DFT results

Task: estimate the r2SCAN+U result for murdochite-type Mg6MnO8.
Answer: computed minimum direct band gap 3.48 eV

Task: estimate the r2SCAN+rVV10 result for Sn5Se7 (C2/m).
Answer: heat of formation -0.4 eV/atom

Q: What does derived from DFT (r2SCAN) give for chalcopyrite copper aluminum diselenide (No. 122)?
A: The r2SCAN mean-field band gap underlying one-shot GW is 1.47 eV.

Q: What does r2SCAN give for CeNiGa2 (No. 65)?
A: The heat of formation is -0.6 eV/atom.